Calculated properties

crystal  space group  functional  result
Zr4IrCu  P4/mmm  r²SCAN  optical reflectivity R at 450 nm 58 %; optical reflectivity R at 550 nm 58 %; optical reflectivity R at 633 nm 57 %; optical reflectivity R at 650 nm 56 %
Ta6V5Ru  Immm  r²SCAN  magnetic moment per atom 0.02 μB per atom
Sr2DyBiO6  R-3  r²SCAN  in-plane electron effective mass m*ab 0.59 mₑ; me*[001] 0.63 mₑ
Ca2MnNpO6  R-3  r2SCAN+U  first-neighbor distance r(Np–O) 2.08 Å; first-neighbor distance r(Mn–O) 2.12 Å; first-neighbor distance r(Ca–O) 2.32 Å